Simulation summary

Formula; Symmetry; Case; Theory; Result
BaLuMn2O6; P4/mmm; -; MACE-MPA-0 (machine-learned potential); lowest optical phonon at the zone centre (negative if imaginary) -156.7 cm⁻¹
LaYFe2CGe2; Cm; +1% [100] uniaxial strain, lateral dimensions fixed; PET-OMat-S (machine-learned potential); "energy relative to the unstrained cell 1.133 meV/atom; uniaxial stress, positive in tension 2.086 GPa"